| crystal | theory | remark | result |
|---|---|---|---|
| Cu deposited on amorphous HfO2 | DFT (r2SCAN) | a learned potential made the glass; this method failed a lab check: effective work function on HfO₂ | WF_eff 4.05 eV |
| Ir3Hf deposited on amorphous Al2O3 | DFT (r2SCAN) | a learned potential made the glass; this method failed a lab check: effective work function on HfO₂ | WF_eff 4.60 eV |
| Al3Ga on amorphous Al2O3 | DFT (r2SCAN) | a learned potential made the glass; this method failed a lab check: effective work function on HfO₂ | WF_eff 3.77 eV |
| InRu deposited on amorphous SiO2 | DFT (r2SCAN) | a learned potential made the glass | WF_eff 4.01 eV; metal work function after separation from the dielectric 4.14 eV; unrelaxed work of separation 0.114 J m-2 |
| AlCu on amorphous ZrO2 | DFT (r2SCAN) | a learned potential made the glass; this method failed a lab check: effective work function on HfO₂ | WF_eff 3.70 eV |
| Mg3Zr deposited on amorphous HfO2 | DFT (r2SCAN) | a learned potential made the glass; this method failed a lab check: effective work function on HfO₂ | WF_eff 3.27 eV |
| Co3Ti on amorphous SiO2 | DFT (r2SCAN) | a learned potential made the glass | WF_eff 4.10 eV; metal work function after separation from the dielectric 3.86 eV; unrelaxed work of separation 1.98 J m-2 |
| AlSc deposited on amorphous SiO2 | DFT (r2SCAN) | a learned potential made the glass | WF_eff 3.58 eV; metal work function after separation from the dielectric 3.05 eV; unrelaxed work of separation 2.64 J m-2 |
| W3Tc deposited on amorphous HfO2 | DFT (r2SCAN) | a learned potential made the glass; this method failed a lab check: effective work function on HfO₂ | WF_eff 3.97 eV |
| CoTi deposited on amorphous SiO2 | DFT (r2SCAN) | a learned potential made the glass | WF_eff 3.73 eV; metal work function after separation from the dielectric 3.39 eV; unrelaxed work of separation 2.01 J m-2 |
| AuTl deposited on amorphous SiO2 | DFT (r2SCAN) | a learned potential made the glass | WF_eff 3.58 eV; metal work function after separation from the dielectric 3.50 eV; unrelaxed work of separation 0.130 J m-2 |
| Pt3Hf deposited on amorphous HfSiO4 | DFT (r2SCAN) | a learned potential made the glass; this method failed a lab check: effective work function on HfO₂ | WF_eff 4.96 eV |
| IrTa on amorphous HfO2 | DFT (r2SCAN) | a learned potential made the glass; this method failed a lab check: effective work function on HfO₂ | WF_eff 3.98 eV |
| Tc3Rh on amorphous ZrO2 | DFT (r2SCAN) | a learned potential made the glass; this method failed a lab check: effective work function on HfO₂ | WF_eff 4.29 eV |
| Sb3Sc deposited on amorphous HfO2 | DFT (r2SCAN) | a learned potential made the glass; this method failed a lab check: effective work function on HfO₂ | WF_eff 3.72 eV |
| Pt3Cd deposited on amorphous Al2O3 | DFT (r2SCAN) | a learned potential made the glass; this method failed a lab check: effective work function on HfO₂ | WF_eff 4.79 eV |